Crystal; Space group; System; Theory; Remark; Result
NiAl5; C2/m; +3% biaxial strain in the (001) plane; PET-OMat-S (machine-learned potential); -; "elastic strain energy 7.658 meV atom⁻¹; direction-averaged in-plane stress σip (positive for tension) 2.521 GPa"
monoclinic PdAu4Cu3Sn4; No. 12; under uniaxial strain of -0.8% in the [010] direction; PET-OMAD-S (machine-learned potential); -; "elastic strain energy 0.337 meV atom⁻¹; uniaxial stress (tension positive) -0.731 GPa"
Zr4C3N; R-3m; -0.8% biaxial strain in the (10-10) plane; MACE-MPA-0 (machine-learned potential); -; "elastic strain energy 3.089 meV atom⁻¹; direction-averaged in-plane stress σip (positive for tension) -4.840 GPa"
orthorhombic KCoO2; No. 67; +3% biaxial strain parallel to (001); PET-OMat-S+D3(BJ) (machine-learned potential); -; "elastic strain energy 14.57 meV atom⁻¹; direction-averaged in-plane stress σip (positive for tension) 5.291 GPa"
orthorhombic ordered As2S2Te0.5Se0.5; No. 44; under uniaxial strain of -3% in the [100] direction; PET-MAD-S 1.6+D3(BJ) (machine-learned potential); -; "elastic strain energy 5.533 meV atom⁻¹; uniaxial stress (tension positive) -2.250 GPa"
trigonal Sc2InN3; No. 164; +2.4% biaxial strain parallel to (0001); PET-MAD-S 1.6 (machine-learned potential); -; "elastic strain energy 18.16 meV atom⁻¹; direction-averaged in-plane stress σip (positive for tension) 9.942 GPa"
monoclinic Hf3S4Se2; No. 8; +1% biaxial strain parallel to (010); SevenNet-0+D3(BJ) (machine-learned potential); -; "elastic strain energy 1.226 meV atom⁻¹; direction-averaged in-plane stress σip (positive for tension) 0.855 GPa"
C40 chromium disilicide; -; under uniaxial strain of +1.2% in the [0001] direction; PET-OMat-S+D3(BJ) (machine-learned potential); -; "elastic strain energy 1.568 meV atom⁻¹; uniaxial stress (tension positive) 3.735 GPa"
Pb4Se3Te; C2/m; +1.5% biaxial strain in the (100) plane; PET-MAD-S 1.6 (machine-learned potential); -; "elastic strain energy 2.227 meV atom⁻¹; direction-averaged in-plane stress σip (positive for tension) 0.750 GPa"
antifluorite dilithium oxide; -; +3.6% biaxial strain parallel to (110); PBE; doubtful: it includes the strain energy of another functional's geometry; elastic strain energy 6.139 meV atom⁻¹
orthorhombic ordered RuGe0.5Si0.5; No. 31; +1% biaxial strain parallel to (001); MACE-MPA-0 (machine-learned potential); -; "elastic strain energy 2.708 meV atom⁻¹; direction-averaged in-plane stress σip (positive for tension) 2.980 GPa"
monoclinic Co3NiC2; No. 6; biaxially strained by +2.4% in the (001) plane, cell otherwise fixed; SevenNet-0 (machine-learned potential); -; "elastic strain energy 18.12 meV atom⁻¹; direction-averaged in-plane stress σip (positive for tension) 12.28 GPa"
orthorhombic LaCrGe2; No. 63; shear strain of +3.38% between the [100] and [001] directions; MACE-MPA-0 (machine-learned potential); -; "elastic strain energy 0.360 meV atom⁻¹; shear component of the stress tensor 0.163 GPa"
trigonal CaMg2Bi2; No. 164; uniaxial [1-100] strain of +1%, laterally clamped; PBEsol; -; "elastic strain energy 0.625 meV atom⁻¹; uniaxial stress (tension positive) 0.710 GPa"
trigonal YLuO3; No. 156; uniaxial [0001] strain of +2.4%, laterally clamped; MACE-MPA-0 (machine-learned potential); -; "elastic strain energy 4.429 meV atom⁻¹; uniaxial stress (tension positive) 4.376 GPa"
hexagonal TiHfSi; No. 194; +2.4% biaxial strain parallel to (0001); PBE; -; "elastic strain energy 16.76 meV atom⁻¹; direction-averaged in-plane stress σip (positive for tension) 6.436 GPa"
monoclinic Ge3SSeTe; No. 8; shear strain of +4.5% between the [010] and [001] directions; PET-MAD-S 1.6 (machine-learned potential); -; "elastic strain energy 6.366 meV atom⁻¹; shear component of the stress tensor 1.802 GPa"
monoclinic Fe7Co5Ni2; No. 10; under uniaxial strain of +1% in the [001] direction; EAM (force field); -; "elastic strain energy 0.262 meV atom⁻¹; uniaxial stress (tension positive) 0.738 GPa"
cubic rhodium triantimonide; No. 204; -1.2% biaxial strain parallel to (001); MACE-MPA-0 (machine-learned potential); -; "elastic strain energy 5.305 meV atom⁻¹; direction-averaged in-plane stress σip (positive for tension) -2.821 GPa"
Na2MgSn; P63/mmc; +2% uniaxial strain along [0001]; PBEsol; -; "elastic strain energy 1.056 meV atom⁻¹; uniaxial stress (tension positive) 0.692 GPa"
monoclinic ordered Ta0.25Nb0.75As0.5P0.5; No. 8; biaxially strained by +2% in the (001) plane, cell otherwise fixed; PBEsol; -; "elastic strain energy 16.12 meV atom⁻¹; direction-averaged in-plane stress σip (positive for tension) 7.787 GPa"
orthorhombic ordered W0.5Mo0.5S1.5Te0.5; No. 44; biaxially strained by -2.25% in the (010) plane, cell otherwise fixed; PBE+D3(BJ); -; "elastic strain energy 16.34 meV atom⁻¹; direction-averaged in-plane stress σip (positive for tension) -6.139 GPa"
HfZrO4; Cmmm; +4.5% shear strain between [100] and [010]; SevenNet-l3i5+D3(BJ) (machine-learned potential); -; "elastic strain energy 2.581 meV atom⁻¹; shear component of the stress tensor 1.433 GPa"
AgCu2Au; P3m1; +1.2% biaxial strain in the (10-10) plane; PET-MAD-S 1.6 (machine-learned potential); -; "elastic strain energy 2.067 meV atom⁻¹; direction-averaged in-plane stress σip (positive for tension) 1.799 GPa"
monoclinic ordered BiSbSe1.5Te1.5; No. 8; +3% biaxial strain parallel to (001); PBE+D3(BJ); -; "elastic strain energy 9.011 meV atom⁻¹; direction-averaged in-plane stress σip (positive for tension) 1.537 GPa"
W2CoAl5; P4/mmm; +1.5% uniaxial strain along [100], other dimensions held; MACE-MPA-0 (machine-learned potential); -; "elastic strain energy 1.819 meV atom⁻¹; uniaxial stress (tension positive) 2.719 GPa"
orthorhombic Cd2ZnSTe2; No. 44; -1% biaxial strain parallel to (001); PBE+D3; -; "elastic strain energy 0.884 meV atom⁻¹; direction-averaged in-plane stress σip (positive for tension) -0.487 GPa"
wurtzite indium mononitride; -; -2.25% biaxial strain parallel to (10-10); LDA; -; "elastic strain energy 11.22 meV atom⁻¹; direction-averaged in-plane stress σip (positive for tension) -5.245 GPa"
orthorhombic ordered In0.5Ga0.5P0.5Sb0.5; No. 25; biaxially strained by -2.4% in the (001) plane, cell otherwise fixed; CHGNet 0.3.0 (machine-learned potential); doubtful: it relaxed to a cell whose proportions differ from the given one's by over 8%; "elastic strain energy 9.691 meV atom⁻¹; direction-averaged in-plane stress σip (positive for tension) -2.552 GPa"
monoclinic ordered SnGe1.5Si0.5N4; No. 8; +0.5% biaxial strain parallel to (001); PET-OMAD-S (machine-learned potential); -; "elastic strain energy 0.803 meV atom⁻¹; direction-averaged in-plane stress σip (positive for tension) 2.424 GPa"
trigonal ordered In0.5Al0.5P0.5As0.5; No. 156; under uniaxial strain of +3% in the [11-20] direction; PBE; -; "elastic strain energy 5.904 meV atom⁻¹; uniaxial stress (tension positive) 2.515 GPa"
NbW2IrO8; Cmmm; +2.25% shear strain between [100] and [010]; PBE; -; "elastic strain energy 0.877 meV atom⁻¹; shear component of the stress tensor 1.002 GPa"